Simulation summary

Calculations on a C atom (bonded to H and 2 C; one of 2 alike) of intact adsorbed pyrrole on bare CoSi2(111), ending in a Si-Co-Si trilayer (coverage 0.91 per nm²) with PBEsol ΔSCF on r2SCAN+rVV10 geometries (remark: not checked against measurements) yield a core-level C 1s binding-energy shift (relative to C bonded to H and 2 C in gaseous pyrrole, after adding the adsorbate-free surface's work function) of -0.28 eV.

Calculations on a C atom (in C6H18HfN3; bonded to 3 H and N; one of 6 alike) of the adsorbed product of the step O-H* + Hf(NMe2)4 → O-Hf(NMe2)3* + HNMe2 on hydroxylated MgO(111), with 13.1 bridging OH per nm² (coverage 1.09 per nm²) with HSE06 ΔSCF on r2SCAN+rVV10 geometries (remark: not checked against measurements; the product may have lower forms) yield a C 1s binding energy minus that of C bonded to 3 H and one N in Hf(NMe2)4 gas of -2.78 eV.